Relaxed structures from a DFT study of an extra N atom in amorphous W4N

They can include metastable forms, forms that only their symmetry keeps from distorting, and reference structures, such as a clean host or a free molecule. Many lattices were held, and may come from another functional. Learned potentials proposed many of the starting structures, and made any amorphous part.

A cell of the glass with one added N atom (21 N and 80 W atoms), relaxed in r2SCAN:
101
Lattice="11.6266 -0.0855 0.0371 -0.0843 11.1101 -0.0422 0.0358 -0.0414 11.0282" pbc="T T T"
W 9.037 6.701 0.026
W 0.757 2.347 0.09
N 9.417 4.581 0.075
W 2.504 4.49 0.172
N 4.23 1.062 0.644
W 0.732 6.555 0.668
N 6.308 2.905 0.95
W 7.486 1.212 0.985
W 7.764 4.306 1.171
W 4.927 4.445 1.178
W 10.831 8.826 1.198
W 4.284 8.93 1.32
N 2.54 9.868 1.251
W 10.047 0.621 1.485
W 6.428 6.781 1.478
N 6.32 8.905 1.63
W 0.923 11.091 1.62
W 10.698 4.42 1.68
W 3.055 2.122 1.81
W 8.234 9.324 2.163
W 5.282 0.071 2.409
W 1.697 4.466 2.613
N 1.726 6.644 2.551
W 3.851 6.584 2.697
W 1.668 8.779 2.757
W 5.919 2.527 2.959
N 9.868 8.399 2.989
W 0.243 2.087 3.148
W 8.586 6.345 3.088
W 11.272 6.866 3.142
W 8.927 3.048 3.196
N 9.927 1.116 3.548
W 7.913 0.398 3.611
N 2.377 2.501 3.677
W 6.128 8.27 3.682
W 6.523 5.112 3.781
W 10.717 10.281 3.808
W 3.854 4.125 4.032
W 2.211 0.277 4.114
W 11.187 4.344 4.364
W 3.716 9.174 4.363
N 10.007 6.081 4.558
W 1.835 6.509 4.665
N 4.956 2.473 4.806
W 5.263 0.426 4.939
W 8.351 9.146 5.072
W 4.691 6.617 5.203
W 6.998 2.614 5.405
W 1.599 3.111 5.439
W 0.878 9.03 5.445
W 9.877 1.812 5.516
W 8.751 4.644 5.482
N 10.365 9.06 5.514
W 7.256 6.899 5.94
W 0.634 0.683 6.027
N 1.091 5.101 5.983
W 10.027 7.181 6.256
W 7.685 0.069 6.41
W 5.691 9.239 6.491
W 4.373 2.878 6.671
W 3.22 10.842 6.65
W 3.163 5.217 6.751
W 3.064 8.077 6.759
W 10.987 4.151 7.041
W 6.258 4.709 7.126
N 0.853 2.709 7.33
W 0.599 6.677 7.295
W 10.131 9.976 7.331
N 9.331 0.866 7.424
W 8.426 2.86 7.723
W 5.685 0.774 7.913
N 3.733 1.415 7.905
N 0.084 0.122 8.135
W 5.154 7.013 8.058
W 9.016 5.776 8.164
W 8.066 8.303 8.168
W 1.29 9.518 8.267
W 1.83 1.223 8.532
W 10.803 1.955 8.464
N 6.098 8.805 8.495
W 1.758 3.947 8.694
N 7.554 4.318 8.733
W 2.349 6.808 9.14
W 4.18 9.317 9.106
W 8.186 0.589 9.195
W 4.385 4.645 9.203
W 10.873 7.874 9.294
W 10.9 4.799 9.743
W 3.813 2.283 9.926
W 6.57 2.92 9.943
N 1.186 5.397 10.007
W 6.752 5.716 9.974
W 11.297 10.887 10.198
W 9.121 9.478 10.45
W 5.538 0.073 10.524
W 6.593 8.518 10.555
W 2.721 0.027 10.652
W 9.63 2.452 10.749
N 7.349 10.562 10.666
W 4.261 6.856 10.804
W 1.642 8.76 10.774

A cell of the glass after its guest was taken out (20 N and 80 W atoms), relaxed in r2SCAN:
100
Lattice="11.6266 -0.0855 0.0371 -0.0843 11.1101 -0.0422 0.0358 -0.0414 11.0282" pbc="T T T"
W 9.048 6.723 0.023
W 0.763 2.357 0.073
N 9.42 4.599 0.082
W 2.532 4.51 0.197
N 4.232 1.062 0.672
W 0.732 6.566 0.67
W 7.473 1.203 1.011
N 6.315 2.904 0.955
W 7.776 4.316 1.192
W 4.96 4.464 1.171
W 10.81 8.829 1.222
N 2.536 9.833 1.227
W 4.338 8.993 1.326
W 10.038 0.615 1.468
W 6.457 6.838 1.456
W 1.002 -0.012 1.664
W 10.687 4.425 1.698
W 3.021 2.126 1.796
W 8.131 9.129 2.098
W 5.267 0.013 2.413
W 1.678 4.479 2.622
N 1.733 6.656 2.551
W 3.857 6.606 2.665
W 1.645 8.796 2.756
W 5.919 2.537 2.965
N 9.811 8.371 2.998
W 8.581 6.374 3.129
W 11.273 6.857 3.144
W 0.213 2.066 3.151
W 8.915 3.017 3.207
W 7.856 0.317 3.581
N 9.896 1.073 3.551
W 6.18 8.26 3.649
N 2.356 2.513 3.658
W 6.491 5.122 3.765
W 10.684 10.256 3.8
W 3.849 4.139 4.03
W 2.217 0.273 4.107
W 3.716 9.197 4.325
W 11.17 4.332 4.363
N 10.02 6.071 4.572
W 1.834 6.515 4.669
N 4.953 2.476 4.796
W 5.267 0.431 4.957
W 8.373 9.128 5.088
W 4.698 6.649 5.175
W 7.004 2.606 5.398
W 1.6 3.109 5.43
W 0.885 9.049 5.439
W 9.873 1.796 5.517
W 8.74 4.651 5.486
N 10.381 9.054 5.529
W 0.63 0.691 6.032
N 1.102 5.097 5.978
W 7.258 6.899 5.953
W 10.052 7.173 6.271
W 7.691 0.062 6.416
W 5.691 9.233 6.468
W 3.226 10.853 6.645
W 4.375 2.883 6.662
W 3.181 5.23 6.749
W 3.062 8.087 6.747
W 11 4.137 7.042
W 6.25 4.729 7.131
N 0.871 2.709 7.339
W 0.609 6.655 7.309
W 10.127 9.983 7.337
N 9.328 0.877 7.439
W 8.417 2.872 7.712
W 5.692 0.785 7.905
N 3.735 1.426 7.907
N 0.089 0.125 8.133
W 5.156 7.022 8.053
W 9.029 5.77 8.173
W 8.082 8.285 8.153
W 1.274 9.512 8.25
W 1.834 1.223 8.55
W 10.812 1.957 8.468
N 6.088 8.834 8.452
W 1.775 3.951 8.713
N 7.554 4.322 8.739
W 4.17 9.335 9.09
W 8.187 0.618 9.209
W 4.387 4.663 9.218
W 2.367 6.82 9.154
W 10.881 7.868 9.301
W 10.918 4.782 9.754
W 3.836 2.28 9.94
W 6.575 2.917 9.96
N 1.207 5.401 10.025
W 6.754 5.728 9.989
W 11.291 10.879 10.2
W 6.585 8.525 10.466
W 9.11 9.456 10.465
W 5.55 0.053 10.557
N 7.359 10.548 10.649
W 2.735 0.018 10.663
W 9.639 2.462 10.761
W 4.289 6.892 10.829
W 1.62 8.774 10.772

A cell of the glass after its guest was taken out (20 N and 80 W atoms), relaxed in r2SCAN:
100
Lattice="11.6266 -0.0855 0.0371 -0.0843 11.1101 -0.0422 0.0358 -0.0414 11.0282" pbc="T T T"
W 0.767 2.345 0.066
N 9.413 4.569 0.082
W 9.101 6.679 0.141
W 2.526 4.502 0.172
N 4.256 1.034 0.669
W 0.719 6.559 0.658
N 6.288 2.892 0.97
W 7.457 1.188 1.103
W 7.757 4.286 1.199
W 4.936 4.448 1.194
W 10.717 8.819 1.249
N 2.522 9.802 1.207
W 4.349 8.994 1.303
W 6.453 6.826 1.396
W 10.037 0.632 1.466
W 0.908 11.089 1.613
W 10.708 4.411 1.673
W 3.038 2.111 1.794
W 7.925 9.339 1.924
W 5.178 0.025 2.475
N 1.714 6.661 2.53
W 1.713 4.48 2.607
W 3.846 6.611 2.644
W 1.629 8.8 2.765
W 5.899 2.539 2.991
N 9.605 8.55 3.035
W 0.24 2.1 3.127
W 11.232 6.879 3.111
W 8.916 3.036 3.228
W 8.503 6.596 3.159
N 9.916 1.137 3.547
W 6.141 8.24 3.618
W 7.845 0.429 3.668
N 2.365 2.523 3.657
W 6.483 5.151 3.755
W 10.712 10.382 3.855
W 3.866 4.142 4.05
W 2.232 0.289 4.086
W 11.179 4.365 4.342
W 3.734 9.214 4.303
N 9.984 6.094 4.522
W 1.822 6.508 4.646
N 4.965 2.486 4.841
W 8.432 9.097 4.929
W 5.287 0.442 5.001
W 4.7 6.643 5.169
W 7.011 2.631 5.433
W 1.599 3.1 5.435
W 0.911 9.033 5.421
W 9.87 1.821 5.543
W 8.746 4.677 5.465
N 10.418 9.071 5.493
W 7.265 6.917 5.936
W 0.654 0.694 6.036
N 1.098 5.087 5.964
W 10.078 7.198 6.241
W 7.714 0.016 6.428
W 5.721 9.223 6.459
W 4.358 2.865 6.7
W 3.178 5.218 6.733
W 3.068 8.077 6.726
W 3.257 10.828 6.65
W 10.974 4.125 7.032
W 6.268 4.728 7.131
N 0.854 2.696 7.337
W 0.619 6.647 7.285
W 10.148 9.991 7.301
N 9.318 0.851 7.475
W 8.409 2.821 7.744
N 3.781 1.382 7.934
W 5.742 0.768 7.974
W 5.145 6.995 8.047
N 0.111 0.119 8.135
W 8.105 8.347 8.057
W 9.009 5.785 8.151
W 1.301 9.508 8.239
N 6.087 8.794 8.413
W 1.867 1.223 8.54
W 10.81 1.946 8.468
W 1.767 3.939 8.702
N 7.581 4.314 8.746
W 2.364 6.811 9.144
W 4.172 9.306 9.101
W 4.39 4.643 9.209
W 8.283 0.5 9.323
W 10.892 7.813 9.273
W 10.903 4.778 9.735
W 3.851 2.265 9.95
W 6.604 2.903 9.973
N 1.192 5.397 10.012
W 6.739 5.689 9.993
W 11.318 10.884 10.196
W 6.578 8.508 10.401
W 9.174 9.394 10.356
W 5.604 -0.003 10.603
W 2.764 -0.004 10.665
W 9.578 2.454 10.738
W 4.292 6.882 10.827
W 1.58 8.766 10.761
N 7.437 10.419 10.999

A cell of the glass with one added N atom (21 N and 80 W atoms), relaxed in r2SCAN:
101
Lattice="11.2217 -0.2864 0.2374 -0.2879 11.0609 -0.0119 0.238 -0.0116 11.4407" pbc="T T T"
W 9.359 8.036 0.336
W 7.322 10.538 0.406
W 2.94 8.695 0.508
W 6.411 2.256 0.56
N 10.618 2.988 0.564
W 4.828 -0.112 0.826
W 6.163 8.255 0.842
W 4.758 4.574 0.99
W 9.969 10.503 1.03
W 1.88 0.299 1.279
W 8.656 3.664 1.26
W 0.066 5.02 1.272
N 6.767 4.416 1.376
N 10.609 6.706 1.384
N 7.902 7.158 1.539
W 2.427 6.147 1.582
W 2.282 3.209 1.869
W 0.582 8.582 1.869
N 4.574 9.169 1.872
W 10.768 1.976 2.366
W 8.193 1.042 2.622
W 4.382 1.677 2.614
W 8.094 9.037 2.765
W 4.594 7.407 2.922
W 6.828 6.062 2.96
W 2.982 9.888 3.049
W 9.48 6.685 3.102
N 0.961 10.292 3.07
W 6.44 3.437 3.217
W 5.803 10.277 3.352
W 4.012 4.907 3.539
W 10.188 10.6 3.581
W 9.435 4.176 3.658
W 1.011 4.309 3.716
N 0.095 7.788 3.846
W 1.399 1.19 3.941
W 2.209 7.014 4.081
W 3.312 2.824 4.741
W 6.116 1.388 4.908
W 1.197 9.359 4.981
W 8.329 -0.163 5.137
W 6.959 8.31 5.138
W 9.696 8.464 5.1
W 3.854 0.244 5.232
W 10.041 1.975 5.169
N 6.766 3.273 5.234
W 4.15 8.784 5.273
W 7.561 5.138 5.468
W 0.063 6.482 5.507
W 4.955 6.356 5.567
N 9.075 3.687 5.686
N 2.31 1.4 5.806
W 2.388 4.916 6.044
W 5.108 3.852 6.217
W 0.894 2.616 6.404
W 10.518 10.713 6.518
N 6.815 6.754 6.587
N 0.414 4.75 6.657
W 5.793 10.475 6.655
W 2.531 7.447 6.782
N 1.089 10.02 6.931
W 7.699 2.518 6.96
W 8.821 7.033 7.104
N 9.857 8.825 7.192
W 9.711 4.457 7.465
W 8.071 9.784 7.555
W 3.099 9.984 7.593
W 5.35 7.933 7.75
W 5.004 1.384 7.972
N 4.376 3.479 8.043
W 9.911 1.561 8.224
W 3.928 5.577 8.216
W 0.18 8.603 8.228
N 3.078 0.957 8.308
W 1.095 0.456 8.414
W 6.906 5.692 8.45
W 1.059 5.891 8.364
N 0.604 2.519 8.619
N 6.641 2.366 8.75
W 2.512 3.254 8.81
W 7.52 0.578 9.224
W 2.924 7.953 9.439
W 9.549 6.263 9.591
W 8.183 3.404 9.656
W 7.505 8.246 9.682
N 9.617 8.289 9.732
W 5.266 9.764 9.742
W 5.388 3.783 9.817
W 9.697 10.319 9.871
W 3.324 0.065 10.136
W 10.978 3.877 10.096
W 4.974 6.711 10.474
W 0.934 9.773 10.597
W 2.613 4.926 10.72
N 6.374 0.495 10.878
N 9.199 4.741 10.937
W 0.779 7.052 10.861
W 1.068 1.942 10.951
W 9.464 1.552 11.222
W 7.345 5.783 11.156
W 3.829 2.331 11.342

A cell of the glass with one added N atom (21 N and 80 W atoms), relaxed in r2SCAN:
101
Lattice="11.2217 -0.2864 0.2374 -0.2879 11.0609 -0.0119 0.238 -0.0116 11.4407" pbc="T T T"
W 9.347 8.061 0.318
W 7.333 10.564 0.375
W 6.38 2.21 0.545
W 2.879 8.69 0.501
N 10.669 3.048 0.566
W 4.813 -0.113 0.789
W 6.185 8.288 0.821
W 4.709 4.531 1.03
W 9.981 10.555 1.041
W 8.604 3.672 1.145
W 1.875 0.339 1.309
N 6.72 4.426 1.335
W 0.018 5.061 1.406
N 10.547 6.767 1.477
N 7.867 7.206 1.538
W 2.432 6.154 1.613
N 4.588 9.154 1.827
W 2.244 3.213 1.92
W 0.346 8.712 1.968
W 10.763 2 2.329
W 8.216 1.073 2.63
W 4.362 1.65 2.619
W 8.145 9.071 2.745
W 4.54 7.355 2.803
W 6.75 6.025 2.88
W 3.027 9.914 2.981
W 9.305 6.57 3.137
N 1.044 10.373 3.136
W 6.504 3.355 3.164
W 5.823 10.21 3.301
W 9.237 3.912 3.596
W 3.88 4.739 3.567
W 10.273 10.656 3.603
N 10.719 5.275 3.835
W 1.012 4.232 3.854
W 1.439 1.267 4.043
N 0.466 8.019 4.04
W 2.299 7.049 4.115
W 6.17 1.343 4.854
W 3.323 2.664 4.917
W 9.83 8.439 5.002
W 7.003 8.276 5.105
W 1.377 9.553 5.104
W 8.053 10.835 5.091
W 3.9 0.205 5.22
W 10.013 1.929 5.229
N 6.714 3.227 5.217
W 4.201 8.792 5.236
W 7.513 5.083 5.432
W 4.936 6.322 5.482
W 0.141 6.502 5.516
N 9.017 3.641 5.677
W 2.401 4.906 6.088
W 5.104 3.848 6.236
W 0.867 2.628 6.402
N 6.817 6.73 6.537
W 10.561 10.732 6.511
N 0.435 4.749 6.712
W 5.845 10.461 6.656
W 2.584 7.434 6.804
W 7.673 2.486 6.954
W 8.84 7.011 7.025
N 1.089 10.06 7.03
N 9.9 8.79 7.095
W 9.711 4.452 7.43
W 8.123 9.768 7.518
W 3.127 9.986 7.578
W 5.367 7.913 7.719
W 4.971 1.401 7.899
N 4.405 3.507 8.073
N 3.055 0.953 8.216
W 3.94 5.592 8.243
W 0.19 8.595 8.24
W 9.906 1.59 8.266
W 1.088 0.483 8.446
W 6.893 5.694 8.416
W 1.047 5.923 8.388
N 0.613 2.547 8.635
N 6.613 2.339 8.743
W 2.528 3.278 8.816
W 7.541 0.564 9.206
W 2.91 7.993 9.444
W 8.157 3.417 9.629
W 9.542 6.282 9.556
W 7.488 8.235 9.636
N 9.621 8.304 9.705
W 5.272 9.751 9.727
W 5.384 3.77 9.837
W 9.682 10.317 9.875
W 3.299 0.075 10.119
W 10.944 3.87 10.095
W 4.96 6.721 10.482
W 0.918 9.797 10.63
W 2.572 4.929 10.742
N 6.366 0.474 10.834
W 1.079 1.985 10.914
N 9.182 4.777 10.88
W 0.74 7.052 10.963
W 9.457 1.58 11.234
W 7.313 5.791 11.152
W 3.822 2.346 11.341

A cell of the glass after its guest was taken out (20 N and 80 W atoms), relaxed in r2SCAN:
100
Lattice="11.2217 -0.2864 0.2374 -0.2879 11.0609 -0.0119 0.238 -0.0116 11.4407" pbc="T T T"
W 9.36 8.041 0.349
W 7.332 10.546 0.398
W 2.91 8.693 0.492
W 6.407 2.229 0.557
N 10.618 2.984 0.562
W 4.819 -0.118 0.815
W 6.181 8.264 0.837
W 4.739 4.536 1.042
W 9.997 10.534 1.04
W 8.654 3.661 1.246
W 1.88 0.309 1.29
W 0.063 5.007 1.273
N 6.763 4.421 1.382
N 10.624 6.701 1.424
W 2.427 6.141 1.597
N 7.913 7.173 1.569
W 2.269 3.209 1.893
W 0.448 8.671 1.897
N 4.58 9.147 1.855
W 10.767 1.975 2.363
W 8.195 1.068 2.621
W 4.381 1.659 2.635
W 8.121 9.067 2.768
W 6.791 6.052 2.927
W 4.545 7.357 2.858
W 2.986 9.873 3.012
W 9.465 6.701 3.131
N 0.995 10.324 3.127
W 6.487 3.408 3.213
W 5.801 10.252 3.333
W 3.908 4.767 3.577
W 10.235 10.642 3.612
W 9.439 4.188 3.658
W 0.979 4.33 3.735
N 0.135 7.816 3.871
W 1.444 1.246 3.993
W 2.199 7.011 4.083
W 6.127 1.375 4.9
W 3.305 2.672 4.904
W 1.25 9.408 5.03
W 8.326 -0.151 5.139
W 6.977 8.312 5.136
W 9.729 8.491 5.111
W 3.844 0.198 5.222
W 10.034 2.003 5.174
N 6.76 3.264 5.226
W 4.16 8.785 5.236
W 7.559 5.144 5.445
W 4.936 6.344 5.503
W 0.071 6.466 5.511
N 9.055 3.698 5.681
W 2.398 4.9 6.054
W 5.119 3.865 6.217
W 0.867 2.607 6.366
W 10.579 10.755 6.477
N 6.803 6.75 6.565
N 0.438 4.733 6.672
W 5.805 10.462 6.655
W 2.549 7.428 6.773
W 7.694 2.533 6.968
N 1.083 10.029 6.971
W 8.815 7.035 7.094
N 9.87 8.834 7.195
W 9.722 4.46 7.459
W 8.092 9.79 7.541
W 3.102 9.962 7.581
W 5.365 7.921 7.728
W 4.974 1.415 7.89
N 4.394 3.508 8.058
N 3.059 0.957 8.21
W 9.899 1.578 8.24
W 3.937 5.584 8.216
W 0.189 8.599 8.239
W 1.09 0.473 8.405
W 6.907 5.676 8.43
W 1.06 5.899 8.367
N 0.604 2.537 8.576
N 6.619 2.35 8.743
W 2.516 3.247 8.808
W 7.518 0.569 9.214
W 2.935 7.965 9.431
W 9.537 6.26 9.591
W 8.169 3.403 9.666
W 7.501 8.238 9.678
N 9.624 8.287 9.737
W 5.267 9.765 9.73
W 5.391 3.776 9.829
W 9.681 10.311 9.874
W 3.313 0.091 10.102
W 10.983 3.871 10.082
W 4.982 6.709 10.47
W 0.944 9.784 10.584
W 2.614 4.927 10.72
N 6.366 0.487 10.864
N 9.198 4.741 10.932
W 0.764 7.059 10.892
W 1.084 1.956 10.961
W 9.465 1.554 11.219
W 7.327 5.767 11.165
W 3.84 2.34 11.352

A cell of the glass with one added N atom (21 N and 80 W atoms), relaxed in r2SCAN:
101
Lattice="11.2217 -0.2864 0.2374 -0.2879 11.0609 -0.0119 0.238 -0.0116 11.4407" pbc="T T T"
W 9.331 8.056 0.313
W 7.323 10.539 0.394
N 10.704 2.984 0.536
W 2.873 8.689 0.52
W 6.373 2.232 0.576
W 4.799 -0.112 0.801
W 6.17 8.269 0.848
W 4.71 4.529 1.026
W 9.978 10.515 1.056
W 8.614 3.685 1.166
W 1.907 0.376 1.302
N 6.73 4.441 1.346
W 0.029 5.041 1.389
N 10.543 6.758 1.477
N 7.865 7.199 1.546
W 2.439 6.178 1.659
N 4.566 9.137 1.829
W 2.237 3.234 1.905
W 0.384 8.694 1.944
W 10.767 1.981 2.335
W 8.256 1.054 2.645
W 4.325 1.686 2.633
W 8.144 9.038 2.783
W 6.783 6.013 2.923
W 4.557 7.344 2.865
W 3.025 9.921 2.993
W 9.325 6.548 3.148
N 1.041 10.37 3.103
W 6.486 3.366 3.17
W 5.828 10.237 3.263
W 9.26 3.878 3.624
W 3.939 4.759 3.616
W 10.27 10.624 3.613
W 1.015 4.206 3.863
N 10.72 5.249 3.869
W 1.407 1.259 3.988
N 0.452 7.993 4.005
W 2.312 7.034 4.165
W 6.166 1.344 4.806
W 3.237 2.677 4.946
W 9.816 8.442 5.033
W 6.996 8.32 5.141
W 1.35 9.519 5.06
W 8.054 10.844 5.122
W 3.893 0.225 5.221
N 6.708 3.205 5.239
W 4.232 8.811 5.236
W 10.04 1.891 5.265
W 7.52 5.055 5.458
W 4.966 6.336 5.542
W 0.118 6.504 5.505
N 9.012 3.595 5.725
W 2.393 4.941 6.114
W 5.105 3.862 6.247
W 0.944 2.591 6.457
W 10.581 10.716 6.543
N 6.847 6.732 6.55
N 0.442 4.734 6.707
W 5.844 10.538 6.692
W 2.597 7.495 6.831
N 3.001 1.08 6.961
W 7.645 2.418 6.971
W 8.864 7 7.038
N 1.119 9.972 7.023
N 9.895 8.796 7.128
W 9.723 4.416 7.448
W 8.118 9.762 7.551
W 3.165 10.075 7.558
W 5.362 7.961 7.734
W 4.76 1.424 8.081
N 4.323 3.494 8.061
W 3.941 5.599 8.247
W 1.304 0.532 8.336
W 9.94 1.601 8.319
W 0.195 8.611 8.279
W 6.909 5.702 8.429
W 1.034 5.947 8.381
N 0.652 2.546 8.703
N 6.59 2.351 8.773
W 2.511 3.303 8.963
W 7.504 0.58 9.227
W 2.899 7.959 9.46
W 8.173 3.422 9.639
W 9.549 6.284 9.555
W 7.488 8.264 9.665
N 9.599 8.314 9.709
W 5.26 9.759 9.732
W 5.395 3.806 9.823
W 9.711 10.355 9.867
W 3.306 0.059 10.112
W 10.977 3.902 10.122
W 4.971 6.737 10.474
W 0.909 9.764 10.623
W 0.891 1.698 10.805
W 2.623 5.035 10.784
N 6.371 0.488 10.881
N 9.194 4.779 10.898
W 0.722 7.05 10.957
W 7.33 5.801 11.151
W 9.398 1.574 11.259
W 3.805 2.353 11.294

A cell of the glass with one added N atom (21 N and 80 W atoms), relaxed in r2SCAN:
101
Lattice="11.3668 0.1282 0.0085 0.1255 11.105 -0.0033 0.0066 -0.0016 11.4419" pbc="T T T"
W 9.477 7.072 0.036
N 10.83 2.021 0.097
W 3.635 7.616 0.128
W 5.969 9.049 0.112
W 0.953 0.445 0.229
W 5.737 5.951 0.245
W 9.246 0.749 0.345
W 6.395 0.636 0.429
N 4.326 1.347 0.626
W 7.98 4.513 0.99
W 11.115 9.245 0.992
W 4.822 3.18 1.382
W 1.724 3.63 1.62
W 8.253 9.436 1.569
N 7.883 0.383 1.833
N 7.021 6.109 1.83
N 11.154 11.106 1.805
W 3.455 5.6 1.974
N 1.293 5.772 1.953
W 2.757 1.263 2.055
W 10.581 5.45 2.147
W 11.002 2.006 2.216
N 9.603 3.669 2.151
W 1.753 7.893 2.238
W 3.791 9.545 2.285
W 7.92 2.337 2.473
W 5.954 7.856 2.505
W 8.554 6.948 2.87
N 9.407 8.9 3.086
W 5.923 4.999 3.151
W 6.469 10.908 3.187
W 1.157 10.629 3.304
N 9.515 1.576 3.543
W 3.551 3.536 3.88
W 1.129 5.075 4.009
W 10.99 8.184 3.987
W 3.772 0.343 4.317
W 5.803 2.269 4.335
W 10.097 3.417 4.346
N 1.65 7.126 4.256
W 3.781 6.506 4.366
W 1.347 2.316 4.661
W 5.216 8.985 4.712
W 8.155 9.291 4.734
W 2.465 8.936 4.899
W 7.564 4.12 5
W 8.297 1.371 5.086
W 9.669 5.963 5.092
W 6.758 6.871 5.098
N 9.632 11.06 5.766
W 5.126 4.627 5.944
W 11.036 9.742 5.938
W 6.192 0.148 6.078
W 1.685 0.116 6.199
W 1.044 6.825 6.209
W 3.855 2.004 6.416
W 2.516 4.586 6.369
W 10.768 1.516 6.482
W 11.355 4.251 6.666
W 4.074 7.272 6.765
W 4.215 10.035 6.817
N 10.637 6.127 6.922
W 9.26 7.752 6.999
W 8.915 3.329 7.134
W 6.709 8.624 7.223
W 7.487 5.656 7.302
W 6.39 2.749 7.351
N 11.343 8.363 7.387
W 8.548 0.181 7.697
N 4.873 0.721 7.719
W 1.846 9.011 7.744
W 1.581 2.307 7.856
W 3.827 3.815 8.488
W 3.049 0.189 8.827
W 9.965 5.631 8.83
W 5.411 5.909 8.826
N 9.968 10.001 8.761
W 0.267 10.978 8.757
W 2.51 6.666 9.005
W 10.381 2.595 9.087
W 6.12 10.728 9.074
W 4.298 8.653 9.184
N 0.5 6.359 9.336
W 1.067 4.413 9.389
W 7.574 7.456 9.46
W 10.902 8.275 9.468
N 1.391 1.217 9.673
W 7.984 1.755 9.692
W 7.886 4.554 9.822
N 6.04 1.425 10.029
W 8.652 9.938 10.228
W 5.681 3.335 10.291
N 5.536 7.405 10.317
W 1.724 9.149 10.623
W 2.967 2.229 10.678
W 3.397 4.87 10.873
N 1.567 3.642 11.12
W 10.413 4.01 11.35
N 7.929 8.354 11.326
W 3.87 10.67 11.327
W 0.893 6.561 11.421
